DFT results

| compound | space group | functional | hole mass (harmonic mean over directions) [m_e] |
|---|---|---|---|
| barium gallium zirconium oxide (BaGa2ZrO6) | R32, rhombohedral | PBEsol | 1.301 |